Simulation summary

structurally distorted (100)-oriented cubic TaN with a bare surface, surface Ta atom (bonded to 5 N, and to O and C of the adsorbate; 0.6 Å below the adsorbate-free surface's top heavy atom; one of 2 alike) beside intact adsorbed Mo(CO)6, adsorbate coverage of 0.65 per nm² by RPBE ΔSCF on r²SCAN+rVV10 geometries (remark: its lab check passed, but had no case like this; the thin slab distorts; the surface is metastable, as it has a lower form; the slab is probably too thin, so it may be 0.4 eV off; its calibration, in a metal, may not carry over) → Ta 4f7/2 core-electron binding energy (CEBE) from EF on a scale anchored to one measured line 23.98 eV
tetragonal ZrO2:Ga,Ta (P42/nmc, 6.25% Ga and 6.25% Ta relative to all cations), relaxed lattice parameters and positions (zero stress), one Zr28Ga2Ta2O64 SQS, no configurational averaging by HSE06 on r²SCAN+rVV10 geometries (remark: not checked against measurements) → E_HOMO − E_HOMO(polar Pca2_1 phase), anion-aligned -0.07 eV, ΔEC relative to the polar Pca21 phase (aligned at the anions) 0.04 eV